DFT results

Within r²SCAN with HSE06 band edges, the point defect W_Ta in O₄ScTa (Pnc2) (remark: further charges may be stable) is found to have a zero-phonon line for hole capture in charge state 0 of 3.84 eV.

The point defect Alᵢ in AlH₆K₂Li (R3̄m) was studied in r²SCAN with HSE06 band edges, where its zero-phonon line for hole capture in charge state +1 equals 2.18 eV, its lattice relaxation energy for hole capture by the +1 charge state equals 1.10 eV, its average phonon energy for hole capture in charge state +1 equals 117 meV, its classical nonradiative hole-trapping barrier (defect charge +1 before capture) equals 0.26 eV, its peak emission energy Eem for hole capture at charge +1 (if radiative) equals 1.08 eV and its free-to-bound emission linewidth at 300 K (hole capture in charge state +1) equals 0.86 eV.

The point defect W_Ta in GaO₆Sr₂Ta (I4/m) was studied in r²SCAN with HSE06 band edges (remark: further charges may be stable), where its zero-phonon line for hole capture in charge state 0 equals 4.06 eV, its lattice relaxation energy for hole capture by the 0 charge state equals 0.97 eV, its average phonon energy for hole capture in charge state 0 equals 84 meV, its lower-bound Huang-Rhys factor for capture of a hole by the defect with charge 0 equals 11.5, its classical nonradiative hole-trapping barrier (defect charge 0 before capture) equals 2.48 eV and its peak emission energy Eem for hole capture at charge 0 (if radiative) equals 3.09 eV.

Within r²SCAN with HSE06 band edges, W on Hf's site in HfW2O8 (P213) is found to have a zero-phonon line for hole capture in charge state +1 of 3.02 eV, a lattice relaxation energy for hole capture by the +1 charge state of 0.67 eV, an average phonon energy for hole capture in charge state +1 of 107 meV, a classical nonradiative hole-trapping barrier (defect charge +1 before capture) of 2.06 eV, a peak emission energy Eem for hole capture at charge +1 (if radiative) of 2.35 eV and a free-to-bound emission linewidth at 300 K (hole capture in charge state +1) of 0.64 eV.

The point defect Bᵢ in B₂CsNbO₆ (Pmn2₁) was studied in r²SCAN with HSE06 band edges, where its zero-phonon line for hole capture in charge state +2 equals 3.11 eV, its lattice relaxation energy for hole capture by the +2 charge state equals 1.10 eV, its average phonon energy for hole capture in charge state +2 equals 109 meV, its classical nonradiative hole-trapping barrier (defect charge +2 before capture) equals 0.92 eV, its peak emission energy Eem for hole capture at charge +2 (if radiative) equals 2.01 eV and its free-to-bound emission linewidth at 300 K (hole capture in charge state +2) equals 0.83 eV.

Within r²SCAN with HSE06 band edges, W on Mg's site in Sr2MgWO6 (I4/m) is found to have a zero-phonon line for hole capture in charge state +1 of 3.68 eV, a lattice relaxation energy for hole capture by the +1 charge state of 0.73 eV, an average phonon energy for hole capture in charge state +1 of 74 meV, a lower-bound Huang-Rhys factor for capture of a hole by the defect with charge +1 of 9.9, a classical nonradiative hole-trapping barrier (defect charge +1 before capture) of 2.99 eV and a peak emission energy Eem for hole capture at charge +1 (if radiative) of 2.95 eV.

Within r²SCAN with HSE06 band edges, the point defect C_O in β-Li₃O₄Ta (frac. coords [0.17, 0.38, 0.86], Wyckoff symbol 8f) is found to have a zero-phonon line for hole capture in charge state -2 of 3.43 eV, a lattice relaxation energy for hole capture by the -2 charge state of 1.16 eV, an average phonon energy for hole capture in charge state -2 of 70 meV, a lower-bound Huang-Rhys factor for capture of a hole by the defect with charge -2 of 16.5, a classical nonradiative hole-trapping barrier (defect charge -2 before capture) of 1.11 eV and a peak emission energy Eem for hole capture at charge -2 (if radiative) of 2.27 eV.

The point defect V_S in AsInS₃ (Cmc2₁) (on the 4a site, fractional coordinates 0, 0.08, 0.34) was studied in r²SCAN+rVV10 with HSE06 band edges, where its zero-phonon line for hole capture in charge state 0 equals 0.87 eV.